{"compound": "FeNbTe4", "space_group": "No. 10", "method": "rev-vdW-DF2", "net magnetic moment μ [Bohr magnetons per atom]": 0.10}